Computed values

crystal  space group  case  method  result
Cu2HgS4Si  I-42m, no. 121  temperature: 600, carriers: holes, doping: 19  AMSET, without screening, in r2SCAN with spin-orbit coupling  AMSET hole drift mobility at T = 600 K 5 cm²/(V s); AMSET thermopower at 600 K for 10¹⁹ cm⁻³ hole doping 552 μV K⁻¹; maximum p-type power factor at 600 K from AMSET 19.3 μW/(cm K²)
wolframite InTaO4  P2/c  -  AMSET without the carriers' screening of phonons (r2SCAN's bands fitted to HSE06's, with spin-orbit coupling)  AMSET hole drift mobility at T = 600 K 1 cm²/(V s); maximum p-type power factor at 600 K from AMSET 4.5 μW/(cm K²); AMSET thermopower at 600 K for 10¹⁹ cm⁻³ hole doping 594 μV K⁻¹; figure of merit zT at 600 K and optimal hole doping, using an assumed value of κ_l 0.25; AMSET-calculated p-type mobility at 600 K along the axis with the second-highest mobility 1 cm²/(V s); hole POP scattering rate at 600 K (undoped crystal) 455.5 per ps
CaAg2Te2  P-3m1  -  AMSET without the carriers' screening of phonons (r2SCAN's bands fitted to HSE06's, with spin-orbit coupling)  AMSET hole drift mobility at T = 600 K 17 cm²/(V s); maximum p-type power factor at 600 K from AMSET 10.4 μW/(cm K²); AMSET thermopower at 600 K for 10¹⁹ cm⁻³ hole doping 348 μV K⁻¹; figure of merit zT at 600 K and optimal hole doping, using an assumed value of κ_l 0.39; AMSET-calculated p-type mobility at 600 K along the axis with the second-highest mobility 18 cm²/(V s); hole POP scattering rate at 600 K (undoped crystal) 176.5 per ps
MgCN2 (magnesium cyanamide)  R-3m, no. 166  -  AMSET without the carriers' screening of phonons (r2SCAN's bands fitted to HSE06's, with spin-orbit coupling)  AMSET hole drift mobility at T = 600 K 2 cm²/(V s); maximum p-type power factor at 600 K from AMSET 4.6 μW/(cm K²); AMSET thermopower at 600 K for 10¹⁹ cm⁻³ hole doping 498 μV K⁻¹; figure of merit zT at 600 K and optimal hole doping, using an assumed value of κ_l 0.22; AMSET-calculated p-type mobility at 600 K along the axis with the second-highest mobility 2 cm²/(V s); hole POP scattering rate at 600 K (undoped crystal) 518.1 per ps
Be2CdSe3  Fdd2, no. 43  -  AMSET without the carriers' screening of phonons (r2SCAN's bands fitted to HSE06's, with spin-orbit coupling)  AMSET hole drift mobility at T = 600 K 15 cm²/(V s); maximum p-type power factor at 600 K from AMSET 6.4 μW/(cm K²); AMSET thermopower at 600 K for 10¹⁹ cm⁻³ hole doping 377 μV K⁻¹; figure of merit zT at 600 K and optimal hole doping, using an assumed value of κ_l 0.31; AMSET-calculated p-type mobility at 600 K along the axis with the second-highest mobility 14 cm²/(V s); hole POP scattering rate at 600 K (undoped crystal) 137.9 per ps
Sr3Ir(CN)3  P63/m  temperature: 600, carriers: holes, doping: 19  AMSET, without screening, in r2SCAN with spin-orbit coupling  AMSET hole drift mobility at T = 600 K 0.0 cm²/(V s); AMSET thermopower at 600 K for 10¹⁹ cm⁻³ hole doping 598 μV K⁻¹; maximum p-type power factor at 600 K from AMSET 1.9 μW/(cm K²)
HgMg3Te4  P-43m, no. 215  -  AMSET without the carriers' screening of phonons (r2SCAN's bands fitted to HSE06's, with spin-orbit coupling)  AMSET hole drift mobility at T = 600 K 9 cm²/(V s); maximum p-type power factor at 600 K from AMSET 8.0 μW/(cm K²); AMSET thermopower at 600 K for 10¹⁹ cm⁻³ hole doping 420 μV K⁻¹; figure of merit zT at 600 K and optimal hole doping, using an assumed value of κ_l 0.36; AMSET-calculated p-type mobility at 600 K along the axis with the second-highest mobility 9 cm²/(V s); hole POP scattering rate at 600 K (undoped crystal) 220.1 per ps
CuBS2  I-42d  -  AMSET without the carriers' screening of phonons (r2SCAN's bands fitted to HSE06's, with spin-orbit coupling)  AMSET hole drift mobility at T = 600 K 33 cm²/(V s); maximum p-type power factor at 600 K from AMSET 38.0 μW/(cm K²); AMSET thermopower at 600 K for 10¹⁹ cm⁻³ hole doping 497 μV K⁻¹; figure of merit zT at 600 K and optimal hole doping, using an assumed value of κ_l 0.94; AMSET-calculated p-type mobility at 600 K along the axis with the second-highest mobility 33 cm²/(V s); hole POP scattering rate at 600 K (undoped crystal) 43.2 per ps
Ag2ZnSiTe4  I-4  temperature: 600, bands: hse06, carriers: holes, doping: 19  AMSET without the carriers' screening of phonons (r2SCAN's bands fitted to HSE06's, with spin-orbit coupling)  AMSET hole drift mobility at T = 600 K 56 cm²/(V s); AMSET-calculated p-type mobility at 600 K along the axis with the second-highest mobility 52 cm²/(V s); relative contribution of polar optical phonons to hole scattering in the pure crystal at 600 K 90 %; hole POP scattering rate at 600 K (undoped crystal) 57.0 per ps; hole drift mobility μ computed using AMSET at a carrier density of 10¹⁹ cm⁻³ and 600 K 40 cm²/(V s); p-type conductivity at p = 10¹⁹ cm⁻³ and 600 K (AMSET) 64 S/cm
Mg2S3Zn  Cc, no. 9  -  AMSET without the carriers' screening of phonons (r2SCAN's bands fitted to HSE06's, with spin-orbit coupling)  AMSET hole drift mobility at T = 600 K 4 cm²/(V s); maximum p-type power factor at 600 K from AMSET 10.3 μW/(cm K²); AMSET thermopower at 600 K for 10¹⁹ cm⁻³ hole doping 529 μV K⁻¹; figure of merit zT at 600 K and optimal hole doping, using an assumed value of κ_l 0.45; AMSET-calculated p-type mobility at 600 K along the axis with the second-highest mobility 3 cm²/(V s); hole POP scattering rate at 600 K (undoped crystal) 291.2 per ps
wurtzite-stannite copper zinc silicon selenide  -  -  AMSET without the carriers' screening of phonons (r2SCAN's bands fitted to HSE06's, with spin-orbit coupling)  AMSET hole drift mobility at T = 600 K 23 cm²/(V s); maximum p-type power factor at 600 K from AMSET 9.3 μW/(cm K²); AMSET thermopower at 600 K for 10¹⁹ cm⁻³ hole doping 366 μV K⁻¹; figure of merit zT at 600 K and optimal hole doping, using an assumed value of κ_l 0.36; AMSET-calculated p-type mobility at 600 K along the axis with the second-highest mobility 13 cm²/(V s); hole POP scattering rate at 600 K (undoped crystal) 96.8 per ps
AlCuGeSe4  I-4, no. 82  -  AMSET without the carriers' screening of phonons (r2SCAN's bands fitted to HSE06's, with spin-orbit coupling)  AMSET hole drift mobility at T = 600 K 19 cm²/(V s); maximum p-type power factor at 600 K from AMSET 23.6 μW/(cm K²); AMSET thermopower at 600 K for 10¹⁹ cm⁻³ hole doping 477 μV K⁻¹; figure of merit zT at 600 K and optimal hole doping, using an assumed value of κ_l 0.84; AMSET-calculated p-type mobility at 600 K along the axis with the second-highest mobility 20 cm²/(V s); hole POP scattering rate at 600 K (undoped crystal) 87.1 per ps
Ga2Mg2S3Te2  P-3m1, no. 164  -  AMSET without the carriers' screening of phonons (r2SCAN's bands fitted to HSE06's, with spin-orbit coupling)  AMSET hole drift mobility at T = 600 K 30 cm²/(V s); maximum p-type power factor at 600 K from AMSET 5.3 μW/(cm K²); AMSET thermopower at 600 K for 10¹⁹ cm⁻³ hole doping 303 μV K⁻¹; figure of merit zT at 600 K and optimal hole doping, using an assumed value of κ_l 0.28; AMSET-calculated p-type mobility at 600 K along the axis with the second-highest mobility 44 cm²/(V s); hole POP scattering rate at 600 K (undoped crystal) 153.7 per ps
As2Ga4GeTe  I-42m, no. 121  -  AMSET without the carriers' screening of phonons (r2SCAN's bands fitted to HSE06's, with spin-orbit coupling)  AMSET hole drift mobility at T = 600 K 147 cm²/(V s); maximum p-type power factor at 600 K from AMSET 33.5 μW/(cm K²); AMSET thermopower at 600 K for 10¹⁹ cm⁻³ hole doping 333 μV K⁻¹; figure of merit zT at 600 K and optimal hole doping, using an assumed value of κ_l 1.01; AMSET-calculated p-type mobility at 600 K along the axis with the second-highest mobility 155 cm²/(V s); hole POP scattering rate at 600 K (undoped crystal) 25.7 per ps
AsInSZn  R3m, no. 160  -  AMSET without the carriers' screening of phonons (r2SCAN's bands fitted to HSE06's, with spin-orbit coupling)  AMSET hole drift mobility at T = 600 K 48 cm²/(V s); maximum p-type power factor at 600 K from AMSET 9.8 μW/(cm K²); AMSET thermopower at 600 K for 10¹⁹ cm⁻³ hole doping 294 μV K⁻¹; figure of merit zT at 600 K and optimal hole doping, using an assumed value of κ_l 0.34; AMSET-calculated p-type mobility at 600 K along the axis with the second-highest mobility 69 cm²/(V s); hole POP scattering rate at 600 K (undoped crystal) 87.8 per ps
BiTaO4 (bismuth tantalate)  Pnna, no. 52  -  AMSET without the carriers' screening of phonons (r2SCAN's bands fitted to HSE06's, with spin-orbit coupling)  AMSET hole drift mobility at T = 600 K 1 cm²/(V s); maximum p-type power factor at 600 K from AMSET 3.9 μW/(cm K²); AMSET thermopower at 600 K for 10¹⁹ cm⁻³ hole doping 534 μV K⁻¹; figure of merit zT at 600 K and optimal hole doping, using an assumed value of κ_l 0.20; AMSET-calculated p-type mobility at 600 K along the axis with the second-highest mobility 1 cm²/(V s); hole POP scattering rate at 600 K (undoped crystal) 578.0 per ps
CsGaS2-mC16  C2/c  -  AMSET without the carriers' screening of phonons (r2SCAN's bands fitted to HSE06's, with spin-orbit coupling)  AMSET hole drift mobility at T = 600 K 0.0 cm²/(V s); maximum p-type power factor at 600 K from AMSET 1.9 μW/(cm K²); AMSET thermopower at 600 K for 10¹⁹ cm⁻³ hole doping 581 μV K⁻¹; figure of merit zT at 600 K and optimal hole doping, using an assumed value of κ_l 0.11; AMSET-calculated p-type mobility at 600 K along the axis with the second-highest mobility 0.0 cm²/(V s); hole POP scattering rate at 600 K (undoped crystal) 1231.7 per ps
CaPb3Te4  R-3m, no. 166  temperature: 600, bands: hse06, carriers: holes, doping: 19  AMSET without the carriers' screening of phonons (r2SCAN's bands fitted to HSE06's, with spin-orbit coupling)  AMSET hole drift mobility at T = 600 K 76 cm²/(V s); AMSET-calculated p-type mobility at 600 K along the axis with the second-highest mobility 105 cm²/(V s); relative contribution of polar optical phonons to hole scattering in the pure crystal at 600 K 99 %; hole POP scattering rate at 600 K (undoped crystal) 123.5 per ps; hole drift mobility μ computed using AMSET at a carrier density of 10¹⁹ cm⁻³ and 600 K 57 cm²/(V s); p-type conductivity at p = 10¹⁹ cm⁻³ and 600 K (AMSET) 91 S/cm
Al2GeS  I-42d, no. 122  -  AMSET without the carriers' screening of phonons (r2SCAN's bands fitted to HSE06's, with spin-orbit coupling)  AMSET hole drift mobility at T = 600 K 18 cm²/(V s); maximum p-type power factor at 600 K from AMSET 35.1 μW/(cm K²); AMSET thermopower at 600 K for 10¹⁹ cm⁻³ hole doping 522 μV K⁻¹; figure of merit zT at 600 K and optimal hole doping, using an assumed value of κ_l 1.09; AMSET-calculated p-type mobility at 600 K along the axis with the second-highest mobility 17 cm²/(V s); hole POP scattering rate at 600 K (undoped crystal) 79.8 per ps
TlGaTe2  I4/mcm  -  AMSET without the carriers' screening of phonons (r2SCAN's bands fitted to HSE06's, with spin-orbit coupling)  AMSET hole drift mobility at T = 600 K 8 cm²/(V s); maximum p-type power factor at 600 K from AMSET 4.3 μW/(cm K²); AMSET thermopower at 600 K for 10¹⁹ cm⁻³ hole doping 376 μV K⁻¹; figure of merit zT at 600 K and optimal hole doping, using an assumed value of κ_l 0.21; AMSET-calculated p-type mobility at 600 K along the axis with the second-highest mobility 10 cm²/(V s); hole POP scattering rate at 600 K (undoped crystal) 339.5 per ps
Al2O7Si2  C2/c, no. 15  -  AMSET without the carriers' screening of phonons (r2SCAN's bands fitted to HSE06's, with spin-orbit coupling)  AMSET hole drift mobility at T = 600 K 1 cm²/(V s); maximum p-type power factor at 600 K from AMSET 1.6 μW/(cm K²); AMSET thermopower at 600 K for 10¹⁹ cm⁻³ hole doping 550 μV K⁻¹; figure of merit zT at 600 K and optimal hole doping, using an assumed value of κ_l 0.10; AMSET-calculated p-type mobility at 600 K along the axis with the second-highest mobility 1 cm²/(V s); hole POP scattering rate at 600 K (undoped crystal) 432.7 per ps
stannite CdCu2SiTe4  -  -  AMSET without the carriers' screening of phonons (r2SCAN's bands fitted to HSE06's, with spin-orbit coupling)  AMSET hole drift mobility at T = 600 K 81 cm²/(V s); maximum p-type power factor at 600 K from AMSET 24.3 μW/(cm K²); AMSET thermopower at 600 K for 10¹⁹ cm⁻³ hole doping 355 μV K⁻¹; figure of merit zT at 600 K and optimal hole doping, using an assumed value of κ_l 0.85; AMSET-calculated p-type mobility at 600 K along the axis with the second-highest mobility 75 cm²/(V s); hole POP scattering rate at 600 K (undoped crystal) 42.5 per ps
Cd2SiS4  I-4  temperature: 600, bands: hse06, carriers: holes, doping: 19  AMSET without the carriers' screening of phonons (r2SCAN's bands fitted to HSE06's, with spin-orbit coupling)  AMSET hole drift mobility at T = 600 K 4 cm²/(V s); AMSET-calculated p-type mobility at 600 K along the axis with the second-highest mobility 6 cm²/(V s); relative contribution of polar optical phonons to hole scattering in the pure crystal at 600 K 94 %; hole POP scattering rate at 600 K (undoped crystal) 337.1 per ps; hole drift mobility μ computed using AMSET at a carrier density of 10¹⁹ cm⁻³ and 600 K 3 cm²/(V s); p-type conductivity at p = 10¹⁹ cm⁻³ and 600 K (AMSET) 6 S/cm
AuNa2P  Cmcm, no. 63  -  AMSET without the carriers' screening of phonons (r2SCAN's bands fitted to HSE06's, with spin-orbit coupling)  AMSET hole drift mobility at T = 600 K 11 cm²/(V s); maximum p-type power factor at 600 K from AMSET 14.0 μW/(cm K²); AMSET thermopower at 600 K for 10¹⁹ cm⁻³ hole doping 428 μV K⁻¹; figure of merit zT at 600 K and optimal hole doping, using an assumed value of κ_l 0.54; AMSET-calculated p-type mobility at 600 K along the axis with the second-highest mobility 7 cm²/(V s); hole POP scattering rate at 600 K (undoped crystal) 201.3 per ps